PBEsol gives TiNi3 in P63/mmc a DOS near E_F (about ±0.2 eV) of 0.323 states/eV per atom and a relative energy vs. the I4/mmm polymorph of -49.92 meV per atom.
r²SCAN+rVV10 predicts that CaTaO2 in C2/m, #12 has a DOS near E_F (about ±0.2 eV) of 0.234 states/eV per atom and a mean magnitude of the group velocity on the Fermi surface of 6.691 10⁵ m/s.
rev-vdW-DF2 gives Pb2MnTe4 in R-3m, #166 a formation energy of -0.2 eV per atom.
PBEsol predicts that C11b Cr2Al in I4/mmm has a DOS near E_F (about ±0.2 eV) of 0.856 states/eV per atom and a mean magnitude of the group velocity on the Fermi surface of 2.730 10⁵ m/s.
r²SCAN+rVV10 predicts that WPt2Co in Cmcm, #63 (at 2 GPa) has a net spin moment of 0.5 μ_B/atom.
MACE-MPA-0 (machine-learned potential) predicts that BaSrIrMg in R3m (-2.4% biaxial strain in the (0001) plane) has a cell volume per atom of 35 Å3/atom.
PET-OMat-S (machine-learned potential) predicts that Pd12AuPb3 in P4/mmm (remark: without LO-TO splitting) has a highest Γ-point phonon frequency of 178 cm⁻¹.
LDA predicts that K2HgSnS4 in C2, #5 has a calculated lowest direct band-gap energy E_dir of 1.807 eV.
PBEsol+D3(BJ) gives simple cubic bismuth in Pm-3m, #221 a bulk modulus K of 60 GPa. When Bi (R-3m) is measured, the bulk modulus is 31.3 GPa (293 K).
PBEsol predicts that CsPdO6I in P312, #149 has an arithmetic mean of the Voigt and Reuss shear moduli of 23.28 GPa, an E_Hill of 61.08 GPa, an elastic tensor component C11 of 139.6 GPa, an elastic tensor component C12 of 67.21 GPa and an elastic tensor component C13 of 20.32 GPa.
MACE-MPA-0 (machine-learned potential) gives PdCoNi6 in Pmm2, #25 a lowest zone-centre optic mode frequency (negative when imaginary) of 122.5 cm⁻¹.
WC predicts that MoIrCo3Ni3 in P-4m2, #115 has a DOS near E_F (about ±0.2 eV) of 1.243 states/eV per atom, a DOS spin polarization near E_F of -17.26 % and a maximum atom-resolved spin moment of 0.863 μ_B.